DFT results

Ca2AgAu3Ge2S8 (P2, monoclinic) was studied in DFT (r2SCAN), where its average distance d_avg from Ag to the 5 nearest atoms equals 2.828 Å and its average distance d_avg from Au to the 5 nearest atoms equals 2.828 Å.